First-principles data

Compound, Symmetry, Method, Result
monoclinic Nd2CuGe2O8, Cm, DFT-r2SCAN, Pugh ratio (K/G) 2.48; longitudinal wave velocity 5.06 km/s; speed of sound (transverse waves) 2.59 km/s; mean sound velocity vm 2.90 km/s; T_Debye 369 K; lower limit of lattice thermal conductivity 1.0 W/(m·K)
orthorhombic potassium triiodomercurate, Pna21, r2SCAN+rVV10, average Bader charge of K 0.84 e; average Bader charge of Hg 0.42 e; average Bader charge of I -0.42 e
rhombohedral CaAu4Ga2Al, R-3m, DFT-r2SCAN, magnitude of CQ(Ga) 44.3 MHz; frequency of the uppermost Ga NQR line 22.2 MHz; Al-site Vzz 0.82 ×10²¹ V/m²; ηQ(Al) 0.00; magnitude of CQ(Al) 2.91 MHz; frequency of the uppermost Al NQR line 0.872 MHz
rhombohedral Li3PdGa3O8, R-3m, DFT-r2SCAN, m*_DOS (electrons) 1.9 m_0; NC (300 K) 6.8e+19 cm⁻³; energy offset of the second conduction band from the first 0.86 eV; effective mass (holes) 3.0 m_0; hole DOS mass mdh 3.7 m_0; effective density of states at the valence band edge at 300 K 1.8e+20 cm⁻³